Simulation summary

Crystal, Space group, Case, Theory, Remark, Result, expt.
Cd4S3Se, P3m1, "-1.5% (0001) biaxial strain, out-of-plane dimension fixed", optB88-vdW, -, harmonic average of the effective mass of holes over crystal directions 0.294 m₀, -
AsGa2In2Sb3, R3m, -, DFT (PBE), -, average volume per atom 31.7 Å³/atom, -
Ba2CeO6Sn, P4/mmm, -, MACE-MPA-0 (machine-learned potential), without LO-TO splitting, highest phonon wavenumber at q = 0 (without LO–TO splitting) 652 cm⁻¹, -
CsCl-type AlPd, -, -, SCAN, -, heat of formation -1.05 eV atom⁻¹, "AlPd (phase not stated): formation enthalpy -185 kJ/mol, or -0.958 eV/atom"
AgS2Zr, R3m, -, DFT (PBE), -, average volume per atom 19.6 Å³/atom, -
HfSnO4, P-421m, -, DFT (PBEsol), -, total (electronic + ionic) dielectric constant 18.2, -
Fe2NiPdPt2, Cm, -, DFT (LDA), -, unit-cell parameter a 8.147 angstrom; lattice parameter b 3.762 angstrom; unit cell dimension c 5.213 angstrom; theoretical density 14.45 g/cc; average distance from each atom to its closest neighbor 2.585 angstrom; lattice angle β of the conventional cell 106.3 °, -
beta-gallium mononitride, -, -, DFT (PBE), -, unit-cell parameter a 4.549 angstrom; theoretical density 5.906 g/cc; average distance from each atom to its closest neighbor 1.970 angstrom; minimum distance from Ga to any other atom 1.970 angstrom, "a = 4.5 Å (zincblende, 298 K), density 6.095 g/cm³ (zincblende)"
TiTa2Nb2Ru5, P4/mmm, +3% biaxial strain in the (001) plane, PET-MAD-S 1.6 (machine-learned potential), -, total energy per atom referenced to zero strain 13.32 meV/atom; direction-averaged in-plane stress σip (positive for tension) 4.834 GPa, -
GST-124, R-3m, ε_biax = -1.2% in the (0001) plane, DFT (PBEsol), -, total energy per atom referenced to zero strain 1.662 meV/atom; direction-averaged in-plane stress σip (positive for tension) -0.694 GPa, -
Al5As3GaP3, P3m1, -, DFT (PBEsol), -, heat of formation -0.47 eV atom⁻¹, -
alpha-quartz silicon(IV) oxide, P3221, -, DFT (PBE), doubtful: it includes the strain energy of another functional's geometry, relative total energy (C2221 phase taken as zero) 9.48 meV/atom, -
MoP4Ta2W, Pmm2, +0.5% [100] uniaxial strain, PET-OMAD-S (machine-learned potential), -, average volume per atom 14.8 Å³/atom, -
Hf3S8Zr, C2/m, ε_biax = +3% in the (100) plane, PBE+D3(BJ), -, unit-cell parameter a 23.57 angstrom; lattice parameter b 3.719 angstrom; unit cell dimension c 6.433 angstrom; theoretical density 5.405 g/cc; average distance from each atom to its closest neighbor 2.560 angstrom; minimum first-shell distance around S 2.553 angstrom, -
BiGeSbSe4, I-4m2, -, vdW-DF-C09, -, average volume per atom 27.2 Å³/atom, -
HfSi2O6, C2, -, AM05, -, calculated direct band gap 5.539 eV, -
ZnSnBr6, -, sheet, DFT (PBEsol), -, VBM depth below vacuum 7.07 eV, -
CdCuSSe, R3m, -, AM05, doubtful: it includes the strain energy of another functional's geometry, heat of formation -0.19 eV atom⁻¹, -
Ge3Si4, C2/m, -, SCAN, -, calculated band gap 0.00 eV, -
rutile vanadium(IV) oxide, P42/mnm, -3.6% [001] uniaxial strain, DFT (PBE), -, mean lateral strain ε_lat 1.026 %, -
EuAg5, P6/mmm, +0.5% biaxial strain in the (0001) plane, DFT (PBE), -, largest local spin magnetic moment μ_spin 6.611 μ_B; total energy per atom referenced to zero strain 0.279 meV/atom; direction-averaged in-plane stress σip (positive for tension) 0.476 GPa, -
Ba2O6SnTi, P4mm, initial structure: P4mm, DFT (PBEsol), -, calculated band gap 2.04 eV, -
GeIn2MgO6, P-6m2, -, DFT (PBE), -, average volume per atom 12.5 Å³/atom, -
W2MoO9, Cmmm, -, WC, -, average volume per atom 15.0 Å³/atom, -